Calculated properties

formula	symmetry	functional	remark	result
Ba2LaSbO6	Fm-3m	HSE06	-	V/N 16 A^3/atom
BaZrP2O8	P-3m1	PBEsol0	without LO-TO splitting	highest-frequency Γ mode without LO–TO splitting 1241 cm^-1